Computed values

| Formula | System | Theory | Remark | Result |
|---|---|---|---|---|
| the reaction HI* → H* + I* on Si-terminated tetragonal WSi2(112) precovered with 4.8 Cl per nm² | 1.24 nm² cell | rev-vdW-DF2 | not checked against measurements; the surface itself rearranges; the layer rearranges into a higher form than its reference, and a lower one may exist | reaction energy relative to isolated adsorbed species, without coadsorbate interactions -0.93 eV |
| Y2O3 (amorphous) | reaction Y-O + HBr → Y-Br + H-O of one molecule with one Y-O bond, mean over 3 typical bonds | r2SCAN+rVV10 | this method missed its lab check on reaction energies; a learned potential made the glass; the search is unsure in glasses with a metal; at some sites the attacked bond doesn't fully break | energy of reaction from the separated gas molecule and glass, negative when energetically favored -0.34 eV |
| reaction Ti(CH3)2Cp2* → Ti(cyclo[CCHCHCHCH])(CH3)2(Cp)* + H* on Si/Ti-terminated C54-TiSi2(131) (axes a < b < c) | - | rev-vdW-DF2 | this method puts whole depositions too far uphill; an adsorbate's ring lies on the surface, and has nearly left its metal | reaction energy relative to isolated adsorbed species, without coadsorbate interactions -0.09 eV |
| reaction SiH3CH3* → CH3* + SiH3* on Ru/Si-terminated CsCl-type RuSi(110) precovered with 7.2 Cl per nm² | 0.97 nm² cell | rev-vdW-DF2 | not checked against measurements; the layer rearranges into a higher form than its reference, and a lower one may exist; the surface itself rearranges | reaction energy relative to isolated adsorbed species, without coadsorbate interactions 0.63 eV |
| CH3CH* → CH3* + CH* on aluminum-terminated D0₂₃-phase ZrAl3(110) | - | RPBE//rev-vdW-DF2 | not checked against measurements | reaction energy relative to isolated adsorbed species, without coadsorbate interactions 0.29 eV |
| CHCCHC* → CHCCH* + C* on Rh(100) | - | optB88-vdW//rev-vdW-DF2 | not checked against measurements | reaction energy relative to isolated adsorbed species, without coadsorbate interactions -0.30 eV |
| otherwise clean InSb(110) surface | reaction CH3* + H* → CH4(g) (recombinative desorption) at two top atoms that face each other across a trough (In-CH3 and Sb-H), 1.80 nm² cell | ωB97M-V//r2SCAN+rVV10 | not checked against measurements | energy of reaction to the separated products -0.99 eV; reaction energy with products still adsorbed -1.22 eV; energy needed to release the adsorbed product into the gas phase 0.23 eV |
| reaction Ni(CH2CHCH2)(Cp)* + O* → Ni(CH2CHCH2)* + cyclo[CH(O)CHCHCHCH]* on Ni(111) | - | rev-vdW-DF2 | this method puts whole depositions too far uphill | reaction energy relative to isolated adsorbed species, without coadsorbate interactions -0.42 eV |
| the reaction CH2CCH* → CHCCH* + H* on Mo/Si-terminated tetragonal MoSi2(110) | - | optB88-vdW//rev-vdW-DF2 | not checked against measurements | reaction energy relative to isolated adsorbed species, without coadsorbate interactions 0.24 eV |
| uncovered W(110) surface | reaction W(CO)6 → W(CO)5* + CO* (dissociative adsorption), 1.13 nm² cell | RPBE//r2SCAN+rVV10 | not checked against measurements | E(product, best site found) − E(separated reactants) -2.64 eV |
| Pt(CH2CHCH2)(CH2CHCH)* → Pt(CH2CHCH2)* + CH2CHCH* on Pt(111) | - | rev-vdW-DF2 | this method puts whole depositions too far uphill | reaction energy relative to isolated adsorbed species, without coadsorbate interactions -0.10 eV |
| hydroxyl-covered (0001) face of hexagonal La2O3 with an areal density of 10.0 OH nm⁻² | reaction O-H* + O-TiCl3* → (O)2TiCl2* + HCl (later ligand exchange; following O-H* + TiCl4 → O-TiCl3* + HCl; the grafted Ti is bonded to one O and two OH of the surface), 1.20 nm² cell | ωB97M-V//r2SCAN+rVV10 | not checked against measurements | energy of reaction to the separated products 1.54 eV |
| elementary step Al(N(CH3)2)2I(ads) → Al(N(CH3)2)2(ads) + I(ads) on η2-CuAl(001) with Al/Cu termination, axes ordered b < c < a | - | r2SCAN+rVV10//rev-vdW-DF2 | this method puts whole depositions too far uphill | reaction energy relative to isolated adsorbed species, without coadsorbate interactions -0.06 eV |
| borophosphosilicate glass with three B and two P to 14 Si (modelled as Si28B6P4O75) | reaction P-O + HCl → P-Cl + H-O of one molecule with one P-O bond, at one 1.56 Å bond picked for a low transition state, with the attacked P bonded to 4 O, and the leaving O to 1 P and 1 Si at an angle of 134° to the bond | rev-vdW-DF2 on r2SCAN+rVV10 geometries | the same calculation in r2SCAN+rVV10 missed its lab check on reaction energies; the glass is a bond-switching model | energy of reaction from the separated gas molecule and glass, negative when energetically favored 0.71 eV |
| elementary step HCOOH* → HCOO* + H* on CH3-covered Ru(0001) with 5.9 preadsorbed CH3 per nm² | 1.02 nm² cell | RPBE//rev-vdW-DF2 | not checked against measurements | reaction energy relative to isolated adsorbed species, without coadsorbate interactions -1.13 eV |
| H-terminated Si(100)-(2×1) (one H per dimer atom) | etch step F2(g) → F (on the site's neighbour Si) + F (on the site's neighbour Si), with the surface's Si-Si and As-Si parted (the first reaction of F2 near the Si-Si back bond of (*Si)2(*SiH)SiH; doped with As; As in place of a subsurface Si, two bonds from the site), 1.18 nm² cell | RPBE//r2SCAN+rVV10 | not checked against measurements; a state is metallic, and so sensitive to the k-mesh; for very heavy doping, and the dopant's effect is uncertain by about 0.1 eV | reaction energy ΔE_r (product relative to isolated reactants) -6.26 eV |